reconstructed, unterminated β-Si3N4(0001) slab, one impact of a neutral 50 eV Ar atom, projectile launched perpendicular to the surface, aimed to miss nitrogen 0.5 Å deep by 0.67 Å and silicon 0.9 Å deep by 1.64 Å, 0 K substrate, depths taken from the highest host atom, negative above it
functional: r²SCAN molecular dynamics
remark: one trajectory, not a mean
distance from the projectile to its nearest atom (at 31.3 fs): 2.05 Å
distance from the projectile to its nearest atom (at 58.4 fs): 1.99 Å
distance from the projectile to its nearest atom (at 127.4 fs): 2.62 Å
distance from the projectile to its nearest atom (at 168.5 fs): 2.59 Å
distance from the projectile to its nearest atom (at 207.4 fs): 3.95 Å

bare Si(100)-p(2×2) surface with asymmetric dimers, one impact of a neutral 25 eV F atom, normal incidence, impact parameters 1.79 Å to top-layer Si and 0.84 Å to Si at depth 1.4 Å, slab at 0 K, depth measured from the topmost host atom, positive inward
functional: r²SCAN molecular dynamics
remark: one trajectory, not a mean
distance from the projectile to its nearest atom (at 22.6 fs): 1.22 Å
distance from the projectile to its nearest atom (at 24 fs): 1.27 Å
distance from the projectile to its nearest atom (at 62.9 fs): 1.88 Å
distance from the projectile to its nearest atom (at 183.7 fs): 1.73 Å
distance from the projectile to its nearest atom (at 401.8 fs): 1.86 Å
distance from the projectile to its nearest atom (at 560.2 fs): 1.57 Å